Calculated properties

According to rev-vdW-DF2//r2SCAN+rVV10, AlCl3/α-Al2O3(1-102), hydroxylated (terminal OH: 4.1 nm⁻², bridging OH: 4.1 nm⁻²) (molecular adsorption, coverage 0.82 nm⁻²) (remark: not checked against measurements; partly dissociated, with a bond stretched by over 18%; counts from the monomer, though the vapour can be largely dimers; a bond of the surface opens) has a ΔE_ads (negative means binding) of -2.99 eV.

At the RPBE//rev-vdW-DF2 level, Ti8C5 (R-3m, #166) (remark: not checked against measurements) shows a ΔfH at T = 298 K within the harmonic approximation of -0.744 eV atom⁻¹.

At the optB88-vdW//rev-vdW-DF2 level, Ta(CH3O)3(NH3) adsorbed on (10-11)-oriented ε-TaN terminated by nitrogen atoms (remark: the same calculation in rev-vdW-DF2 missed its lab check) shows an energy of formation from Ta(s), CH4(g), H2O(g), NH3(g) and H2(g) of -3.30 eV.

According to r2SCAN+rVV10, the reaction Si-O + H2O → Si-OH + H-O of one molecule with one Si-O bond in ordinary-density a-SiO2 constructed with a bond-switching algorithm (at one 1.64 Å bond picked for a low product, with the attacked Si bonded to 4 O, and the leaving O to 2 Si at an angle of 143° to the bond, before the molecule comes) (remark: the glass is a bond-switching model) has a Bader charge on Si at the site of attack of 3.26 e and an AIM charge on the departing oxygen atom of -1.63 e.

According to transition-state theory with Eckart tunneling on ωB97M-V//ωB97X-D3(BJ), the gas-phase abstraction AlF3 + H → AlF2 + HF has a log10(k∞/k_coll) at 100 °C of -13.2, a log10(k∞/k_coll) at 200 °C of -10.7, a log10(k∞/k_coll) at 300 °C of -9.1 and a log10(k∞/k_coll) at 400 °C of -8.0.

At the GGA-PBEsol level, a freestanding (110) thin film (t = 0.8 nm) of CoAl (Pm-3m, #221) (4-atomic-layer film with current flowing along [1-10] at 300 K) (remark: not checked against measurements) shows a ballistic conductance per unit width G/W of 5.76 G₀/nm, a ballistic conductance per unit area of 0.559 ×10¹⁵ S/m², a Sharvin conductance per unit area relative to the bulk value of 1.28 and a ratio of electrical conductivity to that of the bulk for a common constant relaxation time of 0.897.

At the r²SCAN level, the hcp Ru(0001) / D513 Pd2Al3(11-20) junction (ordered bottom → top, 12:2 lateral supercell, strained ≤2.4%, close-packed directions in parallel) (remark: an idealized interface) shows a bottom Ru net Bader charge per unit interface area of -4.8 e/nm² and an areal net Bader charge of the upper Pd2Al3 of 4.8 e/nm².

According to HSE06-D3(BJ)//r2SCAN+rVV10, the reaction [C5H9O2]* + Hf(NMe2)4 → NMe2* + [C5H9O2]Hf(NMe2)3* (Hf(NMe2)4 = tetrakis(dimethylamido)hafnium) at a full inhibitor layer of pivalic acid (bound by tBuCOOH + OH* → C5H9O2* + H2O; 3.3 per nm²) on a-HfO2 (6.7 OH/nm²) (1.19 nm² supercell) (remark: not checked against measurements; a chelated product may be lower; a product has no bond to the surface, and might desorb; one patch of a glass that a learned potential made) has a reaction energy to the adsorbed products, relative to the separated reactants of 0.19 eV.

According to r2SCAN+rVV10, polar orthorhombic HfO2 (space group Pca2_1) with 12.5% of the cations replaced by Y and 6.25% of the anions replaced by F (stress-free, Hf28Y4O60F4 SQS supercell, one configuration) has a mean strain-clamped static permittivity, electronic plus ionic of 20.1, an ε11^S (static, a = long axis) of 18.3, an ε22(0), electronic plus ionic, at fixed strain of 20.9 and a static k value along the polar c axis at fixed strain of 21.0.

According to r2SCAN+rVV10, Mg-Hf co-doped wurtzite AlN with 4.17% Mg and 4.17% Hf on the cation sites (stress-free, Al44Mg2Hf2N48 SQS supercell, one configuration) (remark: this method missed its lab check) has an electronic dielectric constant in the basal plane of 4.33 and an electronic contribution-only relative permittivity ε∞,33, 3 ∥ c of 4.54.

According to CCSD(T)//ωB97X-D3(BJ), the capture of a free electron by vapor-phase InCl3(CO) with dissociation to InCl3⁻ + CO (remark: not checked against measurements) has a thermochemical threshold Eth(0 K) of -2.06 eV.

According to HSE06 (relaxed in HSE06), the molecular O2 interstitial defect in amorphous InGaO (In/Ga = 1/2) (site bordering a void, molecular O2 with S = 1 for q = 0, O–Ga bond length 2.26 Å, other O without metal bonds) (remark: a learned potential made the glass; not checked against measurements, and a related check on crystals missed; one site in one model) has an effective two-electron correlation energy (U_eff) of 0.83 eV.